Computed values

Formula; System; Theory; Remark; C_Q(⁷¹Ga) [MHz]
amorphous InGaZnO4; "Ga atom (bonded to 4 O; 3.95 Å from the defect) at an O vacancy (charge 0; the missing O was bonded to 2 In and 1 Ga; nearest metals Ga at 1.7 Å, In at 1.9 Å, In at 2.7 Å, In at 3.5 Å and In at 3.6 Å)"; HSE06 on r²SCAN geometries; "such values missed their lab check; a learned potential made the glass"; -12.7
amorphous Ga2O3; Ga atom (bonded to 4 O at 1.79 to 1.88 Å), defect-free, quenched sample 2; HSE06 on r²SCAN geometries; "such values missed their lab check; a learned potential made the glass"; 38.4
amorphous In-Ga-Zn oxide (In:Ga:Zn = 1:3:2); Ga atom (bonded to 4 O at 1.81 to 1.87 Å) (the higher in coupling of 2 such), defect-free, quenched sample 4; HSE06 on r²SCAN geometries; "such values missed their lab check; a learned potential made the glass"; 20.1